Calculated properties

Formula	System	Method	Remark	Transition level above valence band of In0.5Ga0.5As (+2/+1) [eV]
gallium on the arsenic site near the interface of Al₂O₃ on cation-terminated In₀.₅Ga₀.₅As(001)	2.6 Å from interface 1 toward the In₀.₅Ga₀.₅As bulk, top cation-terminated (001) In₀.₅Ga₀.₅As/Al₂O₃ boundary, bonds to 2 Ga + 2 In	HISS	one site in one model; a metastable level in HSE06; includes a wider rearrangement of the stack; not converged with the cell's size; its depth differs with its charge; the same calculation in HSE06 missed its lab check	0.78